Crystal	Space group	Functional	Remark	Result
hexagonal BaCaOSe	P63mc	BEEF-vdW	-	hole effective mass m_h* harmonically averaged over directions 1.619 mₑ; G_VRH 17.38 GPa; Hill Young's modulus E_H 45.65 GPa; C11 61.04 GPa; C12 29.89 GPa
tetragonal LiCa2SbO	P4/mmm	r²SCAN+D3(BJ)	-	hole effective mass m_h* harmonically averaged over directions 0.137 mₑ
trigonal CsMgSbBr6	P312	LDA	doubtful	hole effective mass m_h* harmonically averaged over directions 4.339 mₑ
rhombohedral CsYIn2Br6	R3	MS1	-	hole effective mass m_h* harmonically averaged over directions 1.021 mₑ
trigonal Mg3SSe2	P3m1	PBEsol	-	hole effective mass m_h* harmonically averaged over directions 0.774 mₑ; G_VRH 15.31 GPa; Hill Young's modulus E_H 41.71 GPa; C11 73.13 GPa; C12 42.94 GPa
monoclinic Sb2TlO4F	C2/m	PBEsol	-	hole effective mass m_h* harmonically averaged over directions 1.201 mₑ; G_VRH 22.17 GPa; Hill Young's modulus E_H 59.81 GPa; Hill-averaged Poisson ratio 0.349; longitudinal wave speed c_L in a polycrystal 3.501 km/s
rhombohedral HfTeH2	R-3m	r²SCAN+D3(BJ)	doubtful: the gap is so narrow that the bands may be inverted	hole effective mass m_h* harmonically averaged over directions 0.288 mₑ
monoclinic MgHgZnSSe2	Cc	PBEsol	doubtful	hole effective mass m_h* harmonically averaged over directions 0.262 mₑ
monoclinic SrSnS3	C2/m	PBEsol	-	hole effective mass m_h* harmonically averaged over directions 0.603 mₑ
cubic LiYNiSi	F-43m	LDA	-	hole effective mass m_h* harmonically averaged over directions 0.397 mₑ; G_VRH 54.48 GPa; Hill Young's modulus E_H 140.8 GPa; C11 200.0 GPa; C12 69.31 GPa
trigonal Sc2O2S	P-3m1	TM	-	hole effective mass m_h* harmonically averaged over directions 0.755 mₑ
CaSnTe2	R-3m	HLE17	-	hole effective mass m_h* harmonically averaged over directions 0.292 mₑ
monoclinic Li3AgGe2O6	P21	PBEsol	doubtful	hole effective mass m_h* harmonically averaged over directions 4.116 mₑ
monoclinic NaSr2LaTe4	P2/m	PBEsol+D3	-	hole effective mass m_h* harmonically averaged over directions 0.452 mₑ
Ga5AlN6	Cmmm	r²SCAN+D3(BJ)-ATM	doubtful	hole effective mass m_h* harmonically averaged over directions 0.639 mₑ
CuSc2AsS2	I-4m2	N12	-	hole effective mass m_h* harmonically averaged over directions 1.188 mₑ; G_VRH 11.26 GPa; Hill Young's modulus E_H 32.00 GPa; C11 97.00 GPa; C12 49.36 GPa
monoclinic Rb2SnHg2Te4	C2/m	PBEsol	doubtful: the gap is so narrow that the bands may be inverted	hole effective mass m_h* harmonically averaged over directions 0.651 mₑ
Sr2La2Ag2SeS5	Cm	r2SCAN	-	hole effective mass m_h* harmonically averaged over directions 0.562 mₑ; highest phonon frequency at q = 0 for the cell used in the calculation 289.8 cm⁻¹; mixing energy relative to SrLaAgSe3 and SrLaAgS3 in the C2/m structure 10.49 meV/atom
BaPb2SrO4	P4/mmm	WC	-	hole effective mass m_h* harmonically averaged over directions 0.129 mₑ
orthorhombic BiGaTe3	Cmc21	rVV10	-	hole effective mass m_h* harmonically averaged over directions 0.642 mₑ
triclinic AuPSe4	P-1	rVV10	-	hole effective mass m_h* harmonically averaged over directions 1.936 mₑ; G_VRH 8.19 GPa; Hill Young's modulus E_H 21.39 GPa; Hill-averaged Poisson ratio 0.307
RbKPdBr4	Pmmm	r2SCAN	doubtful	hole effective mass m_h* harmonically averaged over directions 3.276 mₑ
orthorhombic YBiOS2	Ima2	r2SCAN	-	hole effective mass m_h* harmonically averaged over directions 0.633 mₑ; highest phonon frequency at q = 0 for the cell used in the calculation 521.6 cm⁻¹
trigonal Ga6N5As	P31m	mBJ	-	hole effective mass m_h* harmonically averaged over directions 0.537 mₑ